Computed values

compound	method	remark	segregation energy from its most stable site in bulk W (negative if bound) [eV]
C diffusion along the bcc W Σ5[001](310) STGB	r2SCAN	this method missed its lab check	-2.88